Calculated properties

scalar-relativistic PBE0 run on isolated Ca⁰–Ba⁰ atom pair, lowest electronic state found, relative to the separate atoms (remark: not checked against measurements) finished: interatomic potential energy U(r) at r = 2.2 Å = 3.683 eV, interatomic potential energy U(r) at r = 2.4 Å = 2.117 eV, interatomic potential energy U(r) at r = 2.6 Å = 1.280 eV, interatomic potential energy U(r) at r = 2.8 Å = 0.794 eV, interatomic potential energy U(r) at r = 3 Å = 0.522 eV, interatomic potential energy U(r) at r = 3.25 Å = 0.359 eV
CCSD(T)//ωB97X-D3(BJ) run on the gas-phase ligand exchange TiF4 + SiH2I2 → TiF3I + SiH2FI (remark: not checked against measurements) finished: enthalpy change of the reaction at 298 K = -19.6 kJ mol⁻¹
LAK ΔSCF on r2SCAN geometries run on amorphous InGaZnO4 quenched at 3 K/ps, In atom (neighbours O at 2.03, 2.09, 2.11, 2.19 and 2.27 Å; nearest metal Zn at 3.07 Å), defect-free, quenched sample 5 (remark: not checked against measurements; a learned potential made the glass) finished: In 3d core-level binding energy shift relative to the In average in the defect-free film = -0.18 eV
ωB97M-V//ωB97X-D3(BJ) run on SiF3(NiPr2)⁺ → SiF2(NiPr2)⁺ + F (gas phase) (remark: not checked against measurements) finished: ΔE of dissociation at 0 K = 5.13 eV